With transition-state theory on rev-vdW-DF2//r2SCAN+rVV10, we obtain for the reaction MoCl5 → MoCl4* + Cl* at a full inhibitor layer of aniline (bound by aniline + OH* → C6H6N* + H2O; 4.6 per nm²) on hydroxylated monoclinic HfO2(-111), with 2.3 terminal OH and 2.3 bridging OH per nm² (1.31 nm² cell, gas at 10 Pa) (remark: not checked against measurements; from a constrained structure, not a true saddle; the final products' energy is unknown; with estimated vibrations) a lg(r_net / s⁻¹) per site, competing pathways excluded, T = 250 °C of -56.2, a lg(r_net / s⁻¹) per site, competing pathways excluded, T = 400 °C of -43.8 and a lg(r_net / s⁻¹) per site, competing pathways excluded, T = 550 °C of -36.0. With rev-vdW-DF2//r2SCAN+rVV10, we obtain for the reaction Ru(C5H5)* + H2 → RuH(C5H5)* + H* (with that H on an atom that held the fragment) on amorphous WO3 with 4.1 OH per nm² (a model of tungsten's native oxide), carrying the product of O-H* + RuCp2 → O-Ru(C5H5)* + CpH (1.46 nm² cell) (remark: not checked against measurements; one patch of a glass that a learned potential made; the path was followed in a higher electronic state; the precursor's own reaction is doubtful) a surface reaction barrier starting from the adsorbed state of 1.15 eV, an E_TS relative to the separated reactants of 1.07 eV and a reaction energy from the separated reactants to the adsorbed products of 0.80 eV.